DFT results

formula, space group, system, method, remark, stored energy E_stored of the displacement damage after structural relaxation [eV]
SiO2 (silicon(IV) oxide), -, "recoil event initiated on the oxygen sublattice, α-quartz structure, bonded to 2 Si, 180-atom cell at 0 K, kicked about 3° off the line of one of its bonds, towards that neighbour, 3° from pointing at a bonded neighbour, 71° from the c axis, on a line that passes 0.1 Å from the Si atom 1.6 Å ahead, one trajectory after a recoil of 51.4 eV", HSE06 on r2SCAN geometries, not checked against measurements, 19.19
WS2 (tungsten(IV) sulfide), -, "recoil event initiated on the sulfur sublattice, 2H polytype, bonded to 3 W, 150-atom cell at 0 K, at r2SCAN+rVV10's lattice, kicked along [0.7 0.3 -1 0.48], 31° from pointing at a bonded neighbour, on a line that passes 0.8 Å from the S atom 4.4 Å ahead, one trajectory after a recoil of 56.3 eV", RPBE on r2SCAN geometries, not checked against measurements, 6.36
AlAs (aluminium arsenide), F-43m, "recoil event initiated on the aluminum sublattice, bonded to 4 As, 144-atom cell at 0 K, kicked along [0.34 0.92 -1], 49° from pointing at a bonded neighbour, on a line that passes 1.0 Å from the Al atom 3.9 Å ahead, one trajectory after a recoil of 9.95 eV", PBEsol on r2SCAN geometries, not checked against measurements, 4.61
Sb2Te3 (diantimony tritelluride), -, "recoil event initiated on the tellurium sublattice, tetradymite structure, bonded to 3 Sb, 140-atom cell at 0 K, at r2SCAN+rVV10's lattice, kicked along [0.68 -1 0.32 0.05], 28° from pointing at a bonded neighbour, on a line that passes 1.2 Å from the Te atom 4.1 Å ahead, one trajectory after a recoil of 18.8 eV", HSE06 on r2SCAN geometries, not checked against measurements, 3.02
SiC, P63mc, "recoiling C atom, 4H polytype, on one of the polytype's inequivalent sites, bonded to 4 Si, 192-atom cell at 0 K, kicked about 3° off [10-10], 59° from pointing at a bonded neighbour, on a line that passes 0.7 Å from the Si atom 3.5 Å ahead, one trajectory after a recoil of 32.6 eV", PBEsol on r2SCAN geometries, "not checked against measurements; run without spin, though a magnetic state lies lower", 10.70